DFT results

| compound | symmetry | system | experimental value | functional | remark | E_vac − EF [eV] |
|---|---|---|---|---|---|---|
| Heusler SnCo₂Ti(1 1 0) surface | - | 4.2-Å-thick slab | - | r²SCAN | doubtful | 4.27 |
| HfTiCN(1 1 0) surface | P4/mmm | 8.9-Å-thick slab | - | PBEsol | - | 3.04 |
| ordered Hf₀.₅Zr₀.₅SeTe | P2/m | 2D form, layer number N = 1 | - | PBE+D3(BJ) | doubtful | 4.87 |
| RhGe(0 0 1) surface | Pnma | 9.7-Å-thick slab | - | PBE | - | 4.53 |
| rocksalt ZrN(0 0 1) surface | - | 4.6-Å-thick slab | ZrN (Fm-3m): work function 3.9 eV | rev-vdW-DF2 | - | 2.85 |
| BiSbSeTe2 | - | neutral Bi vacancy (next to 4 Se and 2 Te) in a sheet, 20-atom cell | - | LDA | doubtful | 5.52 |
| Ni₂LuB₂C(1 0 0) surface | I4/mmm | 6.8-Å-thick slab | - | LDA | - | 4.58 |
| ordered Hf₀.₅Zr₀.₅Si(1 0 0) surface | Pmn2₁ | 3.8-Å-thick slab | - | PBE | - | 3.90 |